First-principles data

* SiHCl₃/CoSi(100) adsorption system (Co/Si-terminated, 3.4 CO/nm² preadsorbed), cell cross-section 1.17 nm^2: rev-vdW-DF2 (remark: an adsorbed state may be short-lived) minimum adsorbate–surface Si–Co distance 2.23 Å, minimum adsorbate–surface H–Co distance 1.50 Å, max. Cl-Si bond length (adsorbate) 2.12 Å, Si–H bond length in the adsorbate 1.90 Å